DFT results

GeS₂Sr in Pmc2₁, No. 26 by rev-vdW-DF2 -> reciprocal of the direction-averaged inverse hole effective mass 0.475 m₀
K2SbNbO6 in Pmm2 by PBEsol (remark: doubtful) -> reciprocal of the direction-averaged inverse hole effective mass 1.198 m₀
Y₂Si₂O₇ (yttrium disilicate) in Fd3̄m, No. 227, at 6 GPa by rSCAN -> reciprocal of the direction-averaged inverse hole effective mass 1.470 m₀
tetragonal PbTiO3 in P4mm by r²SCAN -> reciprocal of the direction-averaged inverse hole effective mass 0.536 m₀